## SnAuCu (space group #139), +3.6% axial strain in the [100] direction
r2SCAN results
volume: 18.3 Å^3/atom

## Sc$_2$YSi$_4$ (space group #71)
PET-OMat-S (machine-learned potential) results
Voigt–Reuss–Hill shear modulus: 60.55 GPa
Hill-averaged Young's modulus: 150.6 GPa
Hill-averaged Poisson ratio: 0.244
longitudinal acoustic velocity (polycrystalline average): 6.910 km/s
S-wave velocity of the polycrystalline material: 4.021 km/s
elastic Debye temperature θ$_D$: 502.7 K

## Mn$_2$Sc (space group #227)
HSE06 results
remark: doubtful: the cell isn't fully relaxed
near-Fermi-level density of states (DOS, window half-width ≈ 0.2 eV): 1.038 states/eV per atom
spin polarization near E$_F$: -79.77 %
largest on-site spin moment: 3.643 μ_B

## ordered Ba₀.₅Ca₀.₅SnO₃ (space group R32, #155)
WC results
calculated electronic band gap: 1.71 eV

## AlAu$_2$Pd$_3$ (space group #65), under biaxial strain of -3% in the (001) plane
PET-OMat-S (machine-learned potential) results
volume: 15.7 Å^3/atom

## AlAu$_4$Ag$_4$ (space group #8), under biaxial strain of +1% in the (001) plane
r2SCAN results
near-Fermi-level density of states (DOS, window half-width ≈ 0.2 eV): 0.275 states/eV per atom
strain energy: 0.968 meV/atom
average in-plane stress (tensile positive): 0.857 GPa

## Sn$_2$MoS$_4$Se$_2$ (space group #12), under biaxial strain of +2% in the (001) plane
OFR2 results
magnetic moment per atom: 0.21 Bohr magnetons per atom

## Pd$_3$CoTi$_8$ (space group #123)
r2SCAN results
remark: doubtful: it includes the strain energy of another functional's geometry
enthalpy of formation: -0.41 eV/atom

## hcp Ar (space group P63/mmc), at 2 GPa
r²SCAN+D3(BJ) results
volume: 28.8 Å^3/atom

## ZnFe$_5$Mn$_2$ (space group #139)
r2SCAN results
remark: doubtful: it relaxed to a cell whose proportions differ from the given one's by over 8%
bulk modulus: 131 GPa

## Mo$_2$NbTa (space group #47), under biaxial strain of -2% in the (010) plane
SOGGA results
near-Fermi-level density of states (DOS, window half-width ≈ 0.2 eV): 0.632 states/eV per atom
avg. Fermi velocity v$_F$: 7.174 10⁵ m/s
strain energy: 14.95 meV/atom
average in-plane stress (tensile positive): -7.491 GPa

## SrIn2O4 (space group I4/mmm)
PBEsol+D3(BJ) results
bulk modulus: 132 GPa

## TiCuLa$_3$S$_7$ (space group #173)
HSE06 results
calculated electronic band gap: 2.64 eV

## cesium hexafluororhenate(IV) (space group #164), under biaxial strain of +0.75% in the (0001) plane
OFR2 results
largest on-site spin moment: 2.507 μ_B

## Ni$_5$Co (space group #189)
MEAM (force field) results
elastic tensor component C$_{44}$: 77.09 GPa
Hill-averaged Poisson ratio: 0.292
longitudinal acoustic velocity (polycrystalline average): 5.981 km/s
S-wave velocity of the polycrystalline material: 3.243 km/s
elastic Debye temperature θ$_D$: 484.6 K

## Pd$_6$MnTa (space group #123), under 10 GPa pressure
r2SCAN results
volume: 14.4 Å^3/atom